Computed values

Crystal, Symmetry, Functional, Result
CaSnTe2, P4/mmm, r2SCAN meta-GGA, electronic dielectric constant 22.43
monoclinic UV2O8 (uranyl metavanadate), C2/m, r2SCAN meta-GGA, electronic dielectric constant 6.42
orthorhombic CsAuP, Cmce, r2SCAN meta-GGA, electronic dielectric constant 6.68
cubic ZnTiF6 (zinc hexafluorotitanate), Fm-3m, r2SCAN meta-GGA, electronic dielectric constant 2.37; frequency of the softest optical mode at the Brillouin-zone center -44 cm^-1; maximum phonon frequency ω_max at Γ (with NAC) 722 cm^-1
Li2SiO3, Cmc21, r2SCAN meta-GGA, electronic dielectric constant 2.56; frequency of the softest optical mode at the Brillouin-zone center 210 cm^-1; maximum phonon frequency ω_max at Γ (with NAC) 1147 cm^-1
cubic LiBiS2, Fd-3m, r2SCAN meta-GGA, electronic dielectric constant 8.54; frequency of the softest optical mode at the Brillouin-zone center 40 cm^-1; maximum phonon frequency ω_max at Γ (with NAC) 306 cm^-1; average frequency of the IR-active modes 66 cm^-1
rhombohedral KBO2 (potassium metaborate), R-3c, r2SCAN meta-GGA, electronic dielectric constant 2.32; lowest optical phonon frequency 58 cm^-1; maximum phonon frequency ω_max at Γ (with NAC) 1548 cm^-1; Pekar factor 1/ε_∞ − 1/ε_0 0.245
KVTeO6, C2, r2SCAN meta-GGA, electronic dielectric constant 4.42; lowest optical phonon frequency 12 cm^-1; maximum phonon frequency ω_max at Γ (with NAC) 972 cm^-1; highest principal index of refraction 2.19; largest principal component of the Born dynamical charge on vanadium 9.31 e
Li2CaSiO4, I-42m, r2SCAN meta-GGA, electronic dielectric constant 2.90; lowest optical phonon frequency 193 cm^-1; maximum phonon frequency ω_max at Γ (with NAC) 1002 cm^-1; Pekar factor 1/ε_∞ − 1/ε_0 0.236
KNaB2O4, R32, r2SCAN meta-GGA, electronic dielectric constant 2.34; lowest optical phonon frequency -78 cm^-1; maximum phonon frequency ω_max at Γ (with NAC) 1573 cm^-1
orthorhombic LaBiO2Se, Cmcm, r2SCAN meta-GGA, electronic dielectric constant 7.22
orthorhombic Rb2WS4 (rubidium tetrathiotungstate), Pnma, r2SCAN meta-GGA, electronic dielectric constant 3.93